First-principles data

Formula, System, Method, Remark, Result
CH₃CNHCH on the (0001) surface of ruthenium, -, rev-vdW-DF2, -, "shortest C-Ru distance (adsorbate C, surface Ru) 2.01 angstrom; length of the C–H bond in the adsorbed state 1.10 angstrom; d_max(C-N) within the adsorbate 1.42 angstrom; length of the N–H bond in the adsorbed state 1.03 angstrom; r(C–C) within the adsorbate 1.50 angstrom"
amorphous InGaZnO4 (cooled at 3 K/ps), "Zn atom (bonded to 5 O; 3.27 Å from the defect) at an O vacancy (charge 0; the missing O was bonded to 1 In, 1 Ga and 1 Zn; nearest metals In at 1.7 Å, Zn at 2.0 Å, Ga at 2.1 Å, Zn at 2.8 Å and Ga at 3.1 Å)", LAK on r²SCAN geometries, "such values missed their lab check; a learned potential made the glass; it may ionize in a larger cell; the sign means little, as η is near 1", C_Q(⁶⁷Zn) 24.3 MHz